Formula; Symmetry; Case; Theory; Remark; Result
FeBAs2O6; C2/c; -; r2SCAN+U+rVV10; without LO-TO splitting; highest zone-center phonon frequency 975 cm⁻¹
SrCaCoF7; Pnma; temperature: 300 K; r2SCAN+U; -; "lattice thermal conductivity (a) 1.1 W/(m K); lattice thermal conductivity (b) 1.1 W/(m K); lattice thermal conductivity (c) 1.3 W/(m K)"
Sc3GeS2; Immm; -; r2SCAN; -; "percent change of axes for 1 percent of volume (a) 0.34; percent change of axes for 1 percent of volume (b) 0.32; percent change of axes for 1 percent of volume (c) 0.34"
Lu(OH)2Cl; Pnma; -; r2SCAN+rVV10 and r2SCAN; -; "strongest infrared line 3686 cm-1; strongest infrared line's intensity 659 km/mol; total infrared intensity 3086 km/mol; highest polar longitudinal frequency 3709 cm-1"